Computed values

We ran PET-MAD-S 1.6 (machine-learned potential) on HfZr4V2N7 (space group Cm) and found that its lowest optical-branch frequency at the BZ center (negative for an imaginary mode) is 95.42 1/cm. When tetragonal TaTiCN (space group P4/mmm) is calculated with GGA-PBEsol, the lowest optical-branch frequency at the BZ center (negative for an imaginary mode) is 214.8 1/cm.